Computed values

Crystal	Case	Method	Remark	Result
charge-compensated wurtzite GaN with 2.08% of the cation sites and 2.08% of the N sites vacant	Ga47N47 supercell, cell relaxed to zero stress, no domain walls	DFT-HSE06	-	elastic constant C11 335 GPa; elastic constant C12 124 GPa; elastic constant C13 91 GPa; elastic constant C33 362 GPa; elastic constant C44 90 GPa
hydroxylated α-cristobalite SiO2(101) (single silanols, 4.9 OH/nm²)	C atom (in C9H17N2O3Zr; bonded to H, 2 C and Zr; one of 5 alike) of the adsorbed product of the step O-Zr(C5H5)(NMe2)2* + O3 → O-Zr(C5H5)(NMe2)(NMeCH2-OOOH)* (earlier: ZrCp(NMe2)3 binds at O-H and loses NMe2 as HNMe2), adsorbed at a surface density of 0.61 × 10¹⁴ per cm²	r²SCAN ΔSCF on r²SCAN+rVV10 geometries	its lab check passed, but had no case like this; the product may have lower forms	core-level C 1s binding energy (from the vacuum level of the adsorbate-free surface, calibrated to one measured line) 290.47 eV
an isolated pair of neutral S and Cd atoms	lowest electronic state found, relative to the separate atoms	scalar-relativistic Hartree-Fock	not checked against measurements	interaction energy (1.2 Å apart) 49.08 eV; interaction energy (1.3 Å apart) 32.90 eV; interaction energy (1.4 Å apart) 22.05 eV; interaction energy (1.5 Å apart) 14.63 eV; interaction energy (1.6 Å apart) 9.528 eV; interaction energy (1.8 Å apart) 3.726 eV
a-In-Ga-O (In:Ga = 3:1) containing an O_i defect	at a site where it rests at charge 0 as a peroxide ion, with O bonded to In at 2.18 Å, In at 2.20 Å, In at 2.37 Å, and O bonded to Ga at 2.14 Å, In at 2.19 Å, Fermi level at the conduction band minimum, against ½O2	HSE06 (relaxed in HSE06)	a learned potential made the glass; not checked against measurements, and a related check on crystals missed; one site in one model	formation energy (charge 0) 1.02 eV; formation energy (charge -1) 1.28 eV
gas-phase ligand exchange Mo(N(CH3)2)4 + Al(CH3)2Cl → Mo(N(CH3)2)3Cl + Al(N(CH3)2)(CH3)2	-	PW6B95-D3(BJ)//ωB97X-D3(BJ)	not checked against measurements	reaction enthalpy at 298 K 6.1 kJ/mol
the reaction CH3C(CH2)CH3* → CH3C(CH2)CH2* + H* on N-terminated ε-TaN(10-11)	-	r²SCAN+rVV10//rev-vdW-DF2	not checked against measurements	reaction energy (each species adsorbed separately) -0.64 eV
host Hf-O bond close to the interface of an amorphous HfO2 film on amorphous InGaZn4O7	1.7 Å into the amorphous HfO2 from interface 2, total charge 0, reaction: among the atoms of Hf-O + HF, a step that breaks In-F, Zn-F, Hf-O, Hf-O and O-H and forms Zn-O, O-H, Hf-F and Hf-F	DFT-HSE06	one path at one site in one model; not checked against measurements	energy of the initial state relative to the neutral site alone and HF in the gas -0.29 eV; energy of the final state relative to the neutral site alone and HF in the gas 0.73 eV
aqueous cleavage of the Si-F bond of Si(SiH3)3-F (a cluster model of silicon after a halogen's etch) by HO2⁻ (keeping its O-O bond)	3 additional explicit water molecules, 1 M etchant, associative pathway, not the lowest path found	ωB97M-V/SMD//B3LYP-D4	this method missed its lab check; rough, as a constrained structure stands in for a saddle	Gibbs energy barrier at 25 °C (largest rise from the reactants or any minimum reached first) 48.0 kJ/mol
reaction TiCpCl3(g) + Si2Cl6(g) + 7 H2(g) → TiSi2(s) + 5/2 C2H4(g) + 9 HCl(g)	-	CCSD(T) with measured sublimation enthalpies and rev-vdW-DF2's formation energy of the solid	-	reaction enthalpy at 298 K 6.86 eV
the aqueous cleavage of the Al-O bond of Al(OH)2(H2O)-OSi(OH)3 (a cluster model of a silicate of Al) by two HF	3 further explicit waters, etchant at 1 mol/L, its parts already together, a path on which the metal first binds the new group	PBE0-D3(BJ)/SMD//B3LYP-D4	this method missed its lab check; the metal has fewer neighbors than in many solids, so may react far more easily than its film; the metal may hold too few waters; ωB97M-V's barriers on metals are below measured ones; forms with a further bridge, which can be much lower, were left out	Gibbs energy barrier at 25 °C (largest rise from the reactants or any minimum reached first) 39.9 kJ/mol; log10 of the Eyring rate per bond in s⁻¹ (25 °C, 1 mol/L of preassociated etchant) 5.8
antipolar orthorhombic (Pbca) Hf0.5Zr0.5O2 with La on 12.5% of the cation sites, Ce on 6.25% of the cation sites and compensating vacancies on 3.12% of the O sites	stress-free, one quasi-random Hf13Zr13La4Ce2O62 cell	r²SCAN+rVV10	not checked against measurements; the antipolar phase is strongly distorted	shortest edge of the pseudocubic cell 5.151 Å; middle edge of the pseudocubic cell 5.178 Å; longest edge of the pseudocubic cell 5.271 Å
EI fragmentation Ta(SH)4 + e⁻ → [SH]⁺ + Ta(SH)3 + 2e⁻ (gas phase)	-	CCSD(T)//ωB97X-D3(BJ)	not checked against measurements; a ground state's spin is unsure	thermochemical threshold energy at 0 K 13.96 eV